Computed values

Compound  Space group  System  Method  Remark  Result  observed
Cd3ZnSe2Te2  Pm  S substituting for Se (next to 3 Cd and 1 Zn), 1 in 8  r2SCAN meta-GGA  -  calculated widest gap in the density of states around E$_F$ 0.942 eV; calculated occupied-unoccupied gap 0.942 eV  -
LaB3O6  C2/c  H substituting for O (site 1 of 3), 1 in 36  GGA-PBEsol  -  total spin magnetic moment of the cell 1 μ_B; maximum spin magnetic moment on a single atom 0.123 μ_B  -
InGa$_2$N$_2$As  Imm2  -  r2SCAN meta-GGA  -  N(E) within ~0.4 eV of E$_F$ 0.097 states/eV per atom  -
LaTi$_2$Rh$_2$  I4/mmm  (100) surface plane, 8.5 Å thick  HSE06 hybrid DFT  -  calculated band gap E$_g$ 0.00 eV  -
Co$_2$As$_2$O$_7$  P1  -  GGA-PBEsol  not the ground state  maximum spin magnetic moment on a single atom 2.529 μ_B  -
fluorite-type AuIn$_2$  -  substitutional lithium impurity at the gold site, 1-in-8 replacement  GGA-PBEsol  -  N(E) within ~0.4 eV of E$_F$ 0.326 states/eV per atom  -
Ga-III  I4/mmm  (110) surface plane, 18.0 Å thick  r2SCAN+rVV10  -  work function φ 4.47 eV  Ga (phase not stated): work function 4.2 eV (polycrystal or average over low-index faces)
GdCuO2  P63/mmc  -  r2SCAN meta-GGA  -  maximum spin magnetic moment on a single atom 6.739 μ_B  -
SrCa2Al  P4mm  (110) surface, 10.9 Å film  HSE06 hybrid DFT  -  work function φ 2.75 eV  -
Sn3Ge3Si10  Cm  neutral Sn vacancy (next to 3 Ge and 1 Sn), 32-atom cell, from the pure elements  r2SCAN+rVV10  -  defect formation energy 2.30 eV  -
Pb$_2$Sn$_2$Se$_3$Te  Pmm2  -  GGA-PBEsol  -  volume 28.6 A^3/atom  -
CuNiV$_2$O$_7$  Cc  -  r2SCAN+rVV10  -  E$_{form}$ -1.98 eV/atom  -
LaCuIrGe$_2$  I$\bar{4}$m2  substitutional cobalt impurity at the iridium site, 1-in-5 replacement  AM05  doubtful: it includes the strain energy of another functional's geometry  substitution energy E$_{sub}$ 0.35 eV  -
AgInS$_2$O$_8$  C2/m  -  HSE06 hybrid DFT  doubtful  harmonic average of the effective mass of holes over crystal directions 3.813 m_0  -
orthorhombic PtSi  Pnma  substitutional zirconium impurity at the platinum site, x_Zr = 12.5%  r2SCAN meta-GGA  -  a-axis length 5.653 Å; b lattice parameter 3.579 Å; lattice parameter c 6.161 Å; mean dopant-site bond length (CN = 10) 2.763 Å; volume change per atom 3.342 %  -
Sr2AuSb  Fm-3m  (110) surface, 5.5 Å film  GGA-PBEsol  -  calculated band gap E$_g$ 0.23 eV  -
IrSF  P3m1  -  DFT-LDA  -  electron band mass 1.23 m_0  -
Pb$_4$SnSe$_4$Te  Cm  neutral native tin interstitial, 30-atom simulation cell  HSE06 hybrid DFT  -  calculated occupied-unoccupied gap 0.073 eV  -
Sr$_3$AuSn$_3$  P$\bar{1}$  neutral helium interstitial defect, 28-atom simulation cell  HSE06 hybrid DFT  -  N(E) within ~0.4 eV of E$_F$ 0.238 states/eV per atom  -
Ra$_2$VNbO$_6$  Fm$\bar{3}$m  neutral oxygen vacancy, 30-atom simulation cell, with respect to the elemental phases  r2SCAN meta-GGA  not the ground state  defect formation energy 5.23 eV  -
Ta2Nb  P-3m1  (10-10) surface, 16.1 Å film  HSE06 hybrid DFT  -  N(E) within ~0.2 eV of E$_F$ 0.978 states/eV per atom  -
Cs$_2$Pt$_2$NiSe$_4$  Fmmm  -  r2SCAN meta-GGA  -  electron band mass 1.68 m_0  -
TaZn$_7$  Fm$\bar{3}$m  substitutional indium impurity at the zinc site (next to 12 Zn), 1-in-28 replacement  HSE06 hybrid DFT  -  substitution energy E$_{sub}$ 0.35 eV  -
SrCaAg$_4$Ge$_2$S$_8$  P222  -  GW (G0W0@HSE06)  -  lowest photon energy hν with α ≥ 10 μm⁻¹ 3.484 eV; reflectance R at λ = 589 nm 19.41 %; real part of the complex refractive index at 589 nm 2.575; k at 589 nm 0.011; real part of the complex refractive index at 193 nm 2.569; k at 193 nm 1.464  -